Q: What does r2SCAN give for Na₃Am₂(BO₃)₃ (Amm2, #38)?
A: The convex hull distance ΔE_hull is 14 meV/atom, the E_coh per atom is 5.73 eV atom⁻¹, the crystal density is 6.01 g/cm^3 and the formation enthalpy with spin-orbit coupling is -2.687 eV atom⁻¹.